Calculated properties

We ran r2SCAN meta-GGA on Zn₂Pt₄Pd₃ (C2/m, no. 12) and found that its interband ε2 (3 eV) is 11 and its interband ε2 (5 eV) is 5.6.